Computed values

Q: What does OFR2 give for Cs3K2AgSb2 in R-3m?
A: The mean atomic volume is 40 A^3/atom.